Calculated properties

* ordered Cu$_2$Zn$_{0.5}$Cd$_{0.5}$GeTe$_4$ (C2, no. 5): PBEsol V/N 27 Å3/atom
* MoSi$_4$Ti$_3$ (Cmc2$_1$, no. 36): r2SCAN V/N 14 Å3/atom